compound  space group  method  result
cubic Cu2LaO6Sr  Fm-3m, No. 225  r²SCAN  root-mean-square Fermi velocity 6.64 10⁵ m/s
orthorhombic AgCu2PSSe3  Pmn2_1, No. 31  r²SCAN  density 5.31 g/cm³; energy above competing phases 4 meV/atom; cohesive energy 3.30 eV/atom
sulvanite copper niobium selenide  P-43m, No. 215  the Bethe-Salpeter equation (on r2SCAN's bands)  binding energy of the lowest singlet exciton by the Bethe-Salpeter equation 0.367 eV; separation of the lowest singlet from the first that isn't dark 70 meV; height of the lowest singlet exciton above the lowest triplet 137.6 meV
TaIO5  Pma2  r²SCAN  net moment 0.00 μB/atom
Ir3O6(O2)  P2/m  vdW-DF3-opt2  volume 11.1 Å³/atom
CaTl3  Pm-3m  r²SCAN  density 9.68 g/cm³; energy above competing phases -10 meV/atom; cohesive energy 2.37 eV/atom; states at Fermi level 0.50 per eV per atom
hexagonal CoGeTc6  P-6m2, No. 187  r²SCAN  density 10.98 g/cm³; energy above competing phases 61 meV/atom; cohesive energy 5.77 eV/atom; states at Fermi level 0.73 per eV per atom
cubic bismuth arsenide  Fm-3m, No. 225  r2SCAN+rVV10  energy of formation 0.01 eV/atom